Simulation summary

Mg2 O3 Zn1 (space group Immm, no. 71) by DD-RSH-CAM with spin-orbit coupling => calculated E_gap 6.5 eV
Mo1 O6 U1 (space group P21/c, no. 14) by HSE06 => calculated E_gap 4.2 eV